Computed values

V_O near the Si4O5N2/Si(001) interface, 0.3 Å into the amorphous Si4O5N2 from interface 1, total charge 0, reaction: Si-Si + HCl → Si-Cl + H-Si by RPBE (remark: one path at one site in one model; not checked against measurements) => E_IS relative to neutral site + HCl(g) 0.36 eV, saddle-point energy relative to the neutral site and HCl at infinite separation 2.29 eV, E_FS relative to neutral site + HCl(g) 0.84 eV